Simulation summary

delafossite cuprous ferrite (R-3m, No. 166) by r2SCAN+U => single-axis rms displacement u_rms (Cu, 298 K) 0.111 angstrom, single-axis rms displacement u_rms (Fe, 298 K) 0.074 angstrom, single-axis rms displacement u_rms (O, 298 K) 0.075 angstrom
SiO2 (silica) (C2221, No. 20) by DFT (r2SCAN) => maximum TSM electromechanical coupling k² 0.5 %, maximum effective transverse piezoelectric coefficient e_31,f 0.13 C/m², highest figure of merit for piezoelectric energy harvesting 0.5 GPa
Mg4RuIrGe2 (P-6m2, No. 187) by PBEsol+SOC => a-axis resistivity at 300 K 23 μΩ-cm, ρ (I ∥ c) at 300 K 94 μΩ-cm
Ge2SbS3 (P21/m, No. 11) by r2SCAN+rVV10 => volume 24 A^3/atom